Crystal	System	Method	Remark	⁷¹Ga quadrupole coupling constant (C_Q) [MHz]
InGaZnO₄ in the amorphous state	Ga atom (bonded to 4 O; 3.55 Å from the defect) at an O vacancy holding two H (charge +2; as one H on metal and a hydroxyl; the missing O was bonded to 2 Ga and 1 Zn; nearest metals Ga at 2.0 Å, Zn at 2.1 Å, Ga at 2.5 Å, Ga at 3.1 Å and In at 3.4 Å)	HSE06 on r²SCAN geometries	such values missed their lab check; a learned potential made the glass	20.2